{"formula": "monoclinic KCoMn2O6", "sg": "C2/m", "xc": "r²SCAN+U", "volume [Å3/atom]": 11.2}
{"formula": "rhombohedral Ba3Tb4O9", "sg": "R32", "xc": "r²SCAN", "volume [Å3/atom]": 17.3}
{"formula": "tetragonal DyCuAl3", "sg": "I4mm", "xc": "GGA-PBEsol", "volume [Å3/atom]": 17.7}
{"formula": "tetragonal Li3Y13O10N6", "sg": "P4/mmm", "xc": "r²SCAN", "volume [Å3/atom]": 13.5}